First-principles data

compound	symmetry	system	functional	remark	result
Sr2Fe2OSe2F2	I4/mmm	at 12 GPa	DFT (r2SCAN)	without LO-TO splitting	ω_max(Γ) 537 1/cm
Ag2CdHfSe2Te2	No. 42	-	DD-PBE0	-	calculated Eg^dir 1.685 eV
BaPbO3	No. 148	-	DFT (r2SCAN)	-	calculated electronic band gap 1.90 eV
Cd3Zn2Se3STe	Cm	-	Stillinger-Weber (force field)	without LO-TO splitting	ω_max(Γ) 404 1/cm
Ta4RuCo	I422	-	hybrid DFT (HSE06)	-	average DOS within approximately ±0.2 eV of the Fermi level 0.600 states/eV per atom; VRH shear modulus G 64.94 GPa; polycrystalline Young's modulus (Hill) 178.7 GPa; elastic stiffness constant C11 340.2 GPa; elastic stiffness constant C12 240.3 GPa; elastic stiffness constant C13 148.1 GPa
LiPdGa2	No. 225	-	hybrid DFT (HSE06)	-	average DOS within approximately ±0.2 eV of the Fermi level 0.182 states/eV per atom; average band velocity magnitude at EF 12.95 10⁵ m/s
ZnScInSSe3	No. 1	-	DFT (r2SCAN)	-	conduction-band effective mass 0.82 m₀
W2Mo	No. 69	-	DFT (r2SCAN)	-	electron-phonon coupling strength λ 0.298; 300 K electron mean free path 16.44 nm
Ru2PtPd	No. 123	-	DFT (r2SCAN)	-	lowest zone-center optical phonon frequency (negative if imaginary) 117.4 1/cm
Pt2AuZn3	P4/mmm	at 3 GPa	DFT (r2SCAN)	-	volume 14.4 Å³ per atom
Ga2AlAsBi2	No. 156	-	hybrid DFT (HSE06)	-	calculated electronic band gap 0.00 eV
wurtzite ZnSe	P63mc	+1% biaxial strain in the (11-20) plane	PET-OMat-S (machine-learned potential)	-	E_strained − E_unstrained 1.494 meV/atom; average in-plane stress (tensile positive) 1.037 GPa